Calculated properties

Compound	Space group	Method	Result
CuV2O6	P-1	PBEsol+DMFT	largest lasting moment of a d shell in the paramagnet 0.773 μB; largest instantaneous moment of a d shell 1.452 μB
PtNi5	P2/m	PBEsol+DMFT	largest lasting moment of a d shell in the paramagnet 0.345 μB; largest instantaneous moment of a d shell 1.051 μB; mass enhancement of the quasiparticles 2.150
TiIrPtCo	Pmmm	PBEsol+DMFT	largest lasting moment of a d shell in the paramagnet 0.373 μB; largest instantaneous moment of a d shell 1.575 μB; mass enhancement of the quasiparticles 1.413
CNb2	No. 164	PBEsol+DMFT	largest lasting moment of a d shell in the paramagnet 0.047 μB; largest instantaneous moment of a d shell 1.682 μB; mass enhancement of the quasiparticles 1.078
GdCo2Si2	No. 139	PBEsol+DMFT	largest lasting moment of a d shell in the paramagnet 0.135 μB; largest instantaneous moment of a d shell 1.376 μB; mass enhancement of the quasiparticles 1.229
Sr2IrRhN2	No. 47	PBEsol+DMFT	largest lasting moment of a d shell in the paramagnet 0.083 μB; largest instantaneous moment of a d shell 1.187 μB; mass enhancement of the quasiparticles 1.046
MgRuGa	No. 47	PBEsol+DMFT	largest lasting moment of a d shell in the paramagnet 0.159 μB; largest instantaneous moment of a d shell 1.373 μB; mass enhancement of the quasiparticles 1.205
Ti2Nb4CN5	No. 156	PBEsol+DMFT	largest lasting moment of a d shell in the paramagnet 0.223 μB; largest instantaneous moment of a d shell 1.631 μB; mass enhancement of the quasiparticles 1.212